We ran r²SCAN+rVV10 on hexagonal Zr(0001) deposited on L12 NbIr3(111) and found that its ideal work of separation (W_sep) is 5.20 J/m2, its shortest distance across the interface is 2.59 Å and its Φ(film) − Φ(substrate) is -0.940 eV.
We ran r²SCAN+rVV10 with HSE06 band edges on Ia-3 Dy2O3(110) on R3m GeTe(11-20) (remark: 4f levels left out) and found that its valence band offset Ev(film) − Ev(substrate) is -3.09 eV and its conduction band offset Ec(film) − Ec(substrate) is 1.70 eV.
When orthorhombic TiSi(110) deposited on monoclinic CoGe(100) is calculated with r²SCAN+rVV10, the ideal work of separation (W_sep) is 3.53 J/m2, the shortest distance across the interface is 2.33 Å and the Φ(film) − Φ(substrate) is -0.616 eV.
We ran HSE06 with r²SCAN's spin-orbit shift on a Mo0.75W0.25Se2/WSSe van der Waals heterostructure and found that its calculated bandgap of the bottom layer is 1.90 eV and its calculated bandgap of the top layer is 1.78 eV.
When monoclinic CoGe(100) deposited on fcc Cu(100), coincidence cell 2 is calculated with r²SCAN+rVV10, the ideal work of separation (W_sep) is 3.01 J/m2, the shortest distance across the interface is 2.37 Å and the Φ(film) − Φ(substrate) is 0.203 eV.
We ran r²SCAN+rVV10 with HSE06 band edges on B2 HoMg(110) on a cubic BP(110) substrate (remark: this method failed a lab check: a barrier's change between two metals on one substrate; 4f levels left out) and found that its Schottky barrier to the conduction band is 1.34 eV and its Schottky barrier to the valence band is 0.613 eV.
When Fm-3m CoSi2(110) on F-43m SiGe(110) is calculated with r²SCAN+rVV10 with HSE06 band edges (remark: this method failed a lab check: a barrier's change between two metals on one substrate), the Schottky barrier to the conduction band is 0.691 eV and the Schottky barrier to the valence band is 0.317 eV.
When hexagonal CuI(10-10) deposited on cubic SrSe(100), coincidence cell 2 is calculated with r²SCAN+rVV10, the ideal work of separation (W_sep) is 0.498 J/m2, the shortest distance across the interface is 2.32 Å and the interfacial dipole energy is 1.65 eV.
When hexagonal AuSn(10-11) deposited on cubic RuSi(100) is calculated with r²SCAN+rVV10 (remark: this method failed a lab check: work of separation), the ideal work of separation (W_sep) is 2.41 J/m2.
We ran r²SCAN+rVV10 on rock-salt MgO(100) deposited on cubic YN(100) and found that its ideal work of separation (W_sep) is 0.610 J/m2, its shortest distance across the interface is 2.47 Å and its interfacial dipole energy is -0.195 eV.
We ran r2SCAN meta-GGA on the Ca impurity in Al at T = 750 K and found that its grain-boundary segregation free energy ΔG_seg is -1.07 eV, its segregation energy at the most favourable site is -1.44 eV and its excess volume per solute atom is 17.4 Å3.
We ran r²SCAN+rVV10 with HSE06 band edges on the trigonal MgBr2(0001)/cubic K2Pt(111) heterointerface and found that its valence band offset Ev(film) − Ev(substrate) is -4.70 eV and its conduction band offset Ec(film) − Ec(substrate) is -1.07 eV.
When the BaSn0.5Ti0.5O3–La0.5Y0.5Ga0.5In0.5O3 heterointerface on GdScO3(001) is calculated with a dielectric-dependent hybrid with spin–orbit coupling (remark: this method failed a lab check: barrier for electrons), the conduction band offset Ec(second layer) − Ec(first layer) is 0.476 eV.
When cubic HfN(100) deposited on trigonal ZrSe2(0001), coincidence cell 2 is calculated with r²SCAN+rVV10 (remark: this method failed a lab check: work of separation), the ideal work of separation (W_sep) is 1.56 J/m2.
We ran r²SCAN+rVV10 on 1L-InSe/VN(100) and found that its rigid work of separation is 0.423 J/m2, its interfacial spacing is 3.11 Å, its contact work function is 3.80 eV and its vacuum level (VL) shift due to the added sheet is 0.356 eV.
When the cubic In2O3(100)/orthorhombic MgSiN2(010) heterointerface is calculated with r²SCAN+rVV10 with HSE06 band edges, the valence band offset Ev(film) − Ev(substrate) is -1.77 eV and the conduction band offset Ec(film) − Ec(substrate) is -4.75 eV.
When Fm-3m Au(110) on Cc Cu2SiS3(010) is calculated with r²SCAN+rVV10, the shortest distance across the interface is 2.34 Å and the interfacial dipole energy is -0.170 eV.
We ran r²SCAN+rVV10 on orthorhombic ScGe(010) deposited on orthorhombic SrNb6O16(010) and found that its shortest distance across the interface is 2.12 Å and its interfacial dipole energy is -2.46 eV.
When hexagonal Ti5Si3(10-10) deposited on rhombohedral AlF3(01-12) is calculated with r²SCAN+rVV10 (remark: this method failed a lab check: work of separation), the ideal work of separation (W_sep) is 1.25 J/m2.
We ran r²SCAN+rVV10 on Pm-3m CoGa(110) on Fm-3m K2O(111) (remark: this method failed a lab check: work of separation) and found that its ideal work of separation (W_sep) is 0.586 J/m2.
When hexagonal HfB2(0001) deposited on cubic Yb(100) is calculated with r²SCAN+rVV10, the ideal work of separation (W_sep) is 3.95 J/m2 and the shortest distance across the interface is 2.53 Å.
When Fm-3m KF(100) on P63/mmc BN(0001) is calculated with r²SCAN+rVV10 with HSE06 band edges, the valence band offset Ev(film) − Ev(substrate) is -1.04 eV and the conduction band offset Ec(film) − Ec(substrate) is 1.84 eV.
We ran r²SCAN+rVV10 with HSE06 band edges on the cubic ScNiSb(110)/cubic BaZrO3(110) heterointerface and found that its valence band offset Ev(film) − Ev(substrate) is 3.80 eV and its conduction band offset Ec(film) − Ec(substrate) is -0.519 eV.
We ran r²SCAN+rVV10 on hexagonal Zn(0001) deposited on rhombohedral NaRhO2(0001) and found that its shortest distance across the interface is 2.90 Å and its interfacial dipole energy is 2.50 eV.